First-principles data

C10H11BrClNO3 in P21 by r2SCAN+rVV10 -> electron DOS effective mass 10 mₑ, N_C (300 K) 8.1e+20 cm^-3, energy offset of the second conduction band from the first 0.00 eV, hole effective mass 13 mₑ, hole density-of-states effective mass 14 mₑ, valence-band effective DOS at room temperature 1.3e+21 cm^-3
C22H12N2 in P21/c by r2SCAN+rVV10 -> electron DOS effective mass 4.4 mₑ, N_C (300 K) 2.3e+20 cm^-3, energy offset of the second conduction band from the first 0.00 eV, hole effective mass 4.0 mₑ, hole density-of-states effective mass 4.5 mₑ, valence-band effective DOS at room temperature 2.4e+20 cm^-3
NaYbP2O7 in P21/c by r2SCAN -> electron DOS effective mass 25 mₑ, N_C (300 K) 3.2e+21 cm^-3, gap to the next-higher conduction band in the same spin channel 0.00 eV, exchange splitting between the conduction band minima of the two spin channels 4.77 eV, hole effective mass 34 mₑ, hole density-of-states effective mass 15 mₑ
C15H14N2O4 in C2/c by r2SCAN+rVV10 -> electron DOS effective mass 7.7 mₑ, N_C (300 K) 5.4e+20 cm^-3, energy offset of the second conduction band from the first 0.00 eV, hole effective mass 8.8 mₑ, hole density-of-states effective mass 8.0 mₑ, valence-band effective DOS at room temperature 5.6e+20 cm^-3
CsCr(SeO4)2 in P-3 by r2SCAN -> electron DOS effective mass 9.6 mₑ, N_C (300 K) 7.4e+20 cm^-3, gap to the next-higher conduction band in the same spin channel 0.01 eV, hole effective mass 17 mₑ, hole density-of-states effective mass 13 mₑ, valence-band effective DOS at room temperature 1.1e+21 cm^-3
Cs2KTbCl6 in Fm-3m by r2SCAN+rVV10 -> electron DOS effective mass 3.6 mₑ, N_C (300 K) 1.7e+20 cm^-3, energy offset of the second conduction band from the first 0.00 eV, hole effective mass 3.1 mₑ, hole density-of-states effective mass 11 mₑ, valence-band effective DOS at room temperature 8.7e+20 cm^-3
HfTeO5 in C2/c by r2SCAN -> electron DOS effective mass 0.63 mₑ, N_C (300 K) 1.2e+19 cm^-3, energy offset of the second conduction band from the first 1.93 eV, hole effective mass 2.1 mₑ, hole density-of-states effective mass 2.3 mₑ, valence-band effective DOS at room temperature 8.5e+19 cm^-3
IrSF in R3m by r2SCAN+rVV10 -> electron DOS effective mass 7.4 mₑ, N_C (300 K) 5.1e+20 cm^-3, energy offset of the second conduction band from the first 1.02 eV, hole effective mass 1.0 mₑ, hole density-of-states effective mass 2.0 mₑ, valence-band effective DOS at room temperature 7.1e+19 cm^-3